DFT results

GeSi₂N₄ (Pm), neutral nitrogen monovacancy (site 1 of 8), 28-atom cell, chemical potentials of the pure elements / PET-OMat-S (machine-learned potential) / E_form: 4.52 eV
InAlO₃ (R3c), (11-20) facet, 7.7 Å thin film / PBEsol / ionization potential: 6.64 eV